First-principles data

Calculations on a neutral vacant copper site (Va_Cu) in NbCo4Cu (F-43m) (24-atom cell) with hybrid DFT (HSE06) (remark: doubtful) yield a net spin moment of the cell of 23.87 μB. With PET-MAD-S 1.6+D3(BJ) (machine-learned potential), we obtain for In2Ga2BAs5 (I-4m2) a shear modulus (Hill average) of 37.74 GPa, a Young's modulus (Hill average) of 96.24 GPa, an elastic constant C11 of 124.6 GPa, an elastic constant C12 of 32.45 GPa, an elastic constant C13 of 52.19 GPa and an elastic constant C33 of 119.5 GPa. With DFT (r2SCAN), we obtain for Nb4Pd5Pt (Amm2) a volume of 15.9 Å³/atom. Calculations on a neutral Au vacancy in PdAu2Al6 (C2/m) (45-atom cell) with optB88-vdW yield a density of states within about 0.4 eV of the Fermi level of 0.333 states/eV per atom. With WC, we obtain for a neutral vacant palladium site (Va_Pd) in tetragonal PdO (32-atom cell, O-rich) (remark: doubtful: it includes the strain energy of another functional's geometry) a defect formation energy of 0.16 eV. With DFT (r2SCAN), we obtain for AgBiSF2 (Cmcm) a volume of 19.7 Å³/atom. Calculations on a bismuth-for-tellurium substitution (Bi_Te) in FrKAg2Te2 (P-3m1) (1 in 8) with BEEF-vdW (remark: doubtful: it includes the strain energy of another functional's geometry) yield a substitution energy of 1.84 eV. With DFT-PBEsol, we obtain for Ag2PdCoF6 (P-1) a bulk modulus of 67 GPa. With DFT (r2SCAN), we obtain for Pd8Cd5Au3Bi2 (Cm) a calculated band gap of 0.00 eV. With r2SCAN-L, we obtain for Ir substituting for In in delafossite CuInO2 (R-3m) (1 in 7) a calculated widest gap near the Fermi level of 0.526 eV and a calculated gap between filled and empty levels of 0.526 eV. Calculations on the (001) surface of VW (Imma) (17.4 Å film) with DFT-PBEsol yield a density of states within about 0.2 eV of the Fermi level of 0.868 states/eV per atom. Calculations on Cr2Sn3Si (C2) with DFT (r2SCAN) (remark: not the ground state; doubtful: it relaxed to a cell whose proportions differ from the given one's by over 8%) yield a net moment of 1.14 μB/atom.